First-principles data

Q: What does PET-OMAD-S (machine-learned potential) give for GaAlSb2 in Pmc21?
A: The G<sub>VRH</sub> is 26.53 GPa, the VRH-averaged elastic modulus E is 67.37 GPa, the isotropic Poisson ratio (VRH) is 0.270, the empirical-model Hv is 4.006 GPa, the longitudinal wave velocity of the polycrystalline aggregate is 4.143 km/s and the polycrystalline transverse sound velocity is 2.327 km/s.
When Al0.5Ga0.5Sb (alloy, F-43m) is measured, the Knoop hardness is 335 kgf/mm² (polycrystal).

Task: estimate the PBE result for tetragonal ZrHfN<sub>2</sub> in P4/mmm.
Answer: D<sub>calc</sub> 10.39 g/cm³, avg. NN distance r<sub>NN</sub> 2.281 Å, a 3.229 Å, c 4.563 Å and Hf-site bond length averaged over the 6 nearest neighbours 2.283 Å

Task: estimate the WC result for MoTiNa$_{2}$O$_{6}$ in P4/mmm.
Answer: D(E) averaged from about 0.2 eV below to about 0.2 eV above E<sub>F</sub> 0.084 states/eV per atom

Task: estimate the SevenNet-l3i5 (machine-learned potential) result for LiAu2 in P-3m1 (+2.4% biaxial strain in the (0001) plane).
Answer: E<sub>strain</sub> 12.60 meV per atom and half-trace of the in-plane stress tensor (compression negative) 4.578 GPa

Task: estimate the rVV10 result for rhombohedral PbTaCSn in R3m.
Answer: heat of formation 0.3 eV per atom

Task: estimate the PET-OMat-S (machine-learned potential) result for YSc2In2N5 in R-3m (R-3m order with 0% unlike pairs).
Answer: volume 13 A^3/atom

Task: estimate the PBE result for rhombohedral Na<sub>2</sub>TaNbO<sub>6</sub> in R-3 (remark: without LO-TO splitting).
Answer: top zone-centre optical mode 901 1/cm

Task: estimate the r2SCAN result for monoclinic Ni<sub>4</sub>SiGe<sub>3</sub> in Pm (-1.6% equibiaxial strain in (100)).
Answer: a 5.367 Å, b-axis length 3.342 Å, c 5.670 Å, D<sub>calc</sub> 7.849 g/cm³, avg. NN distance r<sub>NN</sub> 2.305 Å and minimum first-shell distance around Si 2.255 Å

Q: What does PBE give for hexagonal W<sub>3</sub>Ru<sub>3</sub>AlSi<sub>2</sub> in P-62m (under an applied pressure of 2 GPa)?
A: The a is 6.136 Å, the c is 3.983 Å, the D<sub>calc</sub> is 11.99 g/cm³, the avg. NN distance r<sub>NN</sub> is 2.462 Å, the minimum first-shell distance around W is 2.684 Å and the longest W–neighbour distance in the first coordination sphere is 3.385 Å.

Task: estimate the vdW-DF-cx result for tetragonal LiPbTiH<sub>6</sub> in P4/nmm.
Answer: D(E) averaged from about 0.4 eV below to about 0.4 eV above E<sub>F</sub> 0.323 states/eV per atom, spin polarization P close to the Fermi level 69.99 % and maximum spin magnetic moment on a single atom 0.651 μB

Task: estimate the LDA result for hexagonal close-packed Ni.
Answer: net magnetic moment μ 0.6 μB per atom
Experimentally, Ni (Fm-3m) has a saturation moment per atom of 0.605 μB (absolute saturation).

Q: What does PBE give for SnZn2S3 in I4/mmm?
A: The volume is 20 A^3/atom.

Task: estimate the PBEsol result for BaSrZr2O6 in Amm2.
Answer: bulk modulus 149 GPa

Q: What does r2SCAN give for tetragonal HfSiO<sub>4</sub> in P-4m2?
A: The computed band gap E<sub>g</sub> is 3.0 eV.
As measured, HfSiO4 (amorphous) has a band gap of 6.0 eV.

Task: estimate the PBEsol result for orthorhombic ZnGaAlO<sub>4</sub> in Imma (+2.4% equibiaxial strain in (001)).
Answer: a 5.913 Å, b-axis length 5.989 Å, c 8.023 Å, D<sub>calc</sub> 5.285 g/cm³, avg. NN distance r<sub>NN</sub> 1.940 Å and minimum first-shell distance around Ga 1.979 Å

Q: What does PET-MAD-S 1.6 (machine-learned potential) give for tetragonal ZrOTe in P-4m2?
A: The volume is 25 A^3/atom.

Task: estimate the PBEsol result for monoclinic Ga<sub>2</sub>AlBN<sub>4</sub> in Pm (-1% equibiaxial strain in (001)).
Answer: computed band gap E<sub>g</sub> 2.4 eV

Task: estimate the PET-OMat-S (machine-learned potential) result for HfNbN2 in P-6m2.
Answer: heat of formation -1.3 eV per atom

Task: estimate the PBEsol result for monoclinic TiPtPd<sub>2</sub>Si<sub>4</sub> in Pm (shear strain of +4.5% between the [010] and [001] directions).
Answer: computed band gap E<sub>g</sub> 0.0 eV

Task: estimate the PBEsol result for rhombohedral Sr<sub>2</sub>NF in R-3m.
Answer: computed band gap E<sub>g</sub> 1.4 eV

Task: estimate the PBE result for orthorhombic PdNi<sub>3</sub>GeSi in Pmma (under an applied pressure of 6 GPa).
Answer: volume 12 A^3/atom

Q: What does PBEsol give for tetragonal Mn<sub>2</sub>Co<sub>3</sub>Ni<sub>3</sub> in P4mm (remark: doubtful: it includes the strain energy of another functional's geometry)?
A: The heat of formation is 0.0 eV per atom.

Q: What does GFN1-xTB (tight binding) give for rhombohedral GeSi<sub>4</sub> in R3m?
A: The orientationally averaged effective hole mass (harmonic average) is 0.271 m_0.

Task: estimate the PBEsol result for a sheet of LaLuGeI2 (remark: doubtful).
Answer: ionization potential 4.6 eV